Ta2PtSi2 (Immm, orthorhombic) | PET-OMat-S (machine-learned potential) | Voigt–Reuss–Hill shear modulus 80.57 GPa | VRH-averaged elastic modulus E 214.5 GPa | ν (Hill average) 0.331 | longitudinal acoustic velocity (polycrystalline average) 4.909 km s⁻¹ | polycrystalline shear wave velocity 2.468 km s⁻¹ | Debye characteristic temperature from elastic data 331.2 K
HfTa3 (Fm-3m, cubic) | DFT-PBEsol | atomic volume 18.4 A^3/atom